Calculated properties

Formula; Case; Functional; Remark; Molecular E_ads, negative for exothermic adsorption [eV]
bare W(110); "Mo(C6H6)2 adsorbed on a full inhibitor layer of (dimethylamino)trimethylsilane (bound by SiMe3(NMe2) → SiC5H14N* + ½ H2; 2.0 per nm²), less one molecule per cell,, 1.48 nm² cell"; optB88-vdW//r2SCAN+rVV10; "not checked against measurements; a structure isn't fully relaxed"; -2.75
amorphous SiO2 film surface with an areal OH density of 4.1/nm²; "Mo(CO)6 adsorbed on a full inhibitor layer of CF3COOH (bound by CF3COOH + OH* → C2O2F3* + H2O; 3.4 per nm²), less one molecule per cell,, A = 1.45 nm² per cell"; HSE06-D3(BJ)//r2SCAN+rVV10; "not checked against measurements; one patch of a glass that a learned potential made; the slab has a lower form"; -0.62
amorphous Si3N4 surface with 4.3 NH2 nm⁻² and 4.3 NH nm⁻²; dicarbonyl(cyclopentadienyl)(ethyl)ruthenium adsorbed, A = 1.16 nm² per cell; rev-vdW-DF2//r2SCAN+rVV10; "not checked against measurements; one patch of a glass that a learned potential made; the slab has a lower form"; -0.70
TiN (100), bare; phenylphosphonic acid adsorbed, A = 1.16 nm² per cell; rev-vdW-DF2//r2SCAN+rVV10; not checked against measurements; -1.68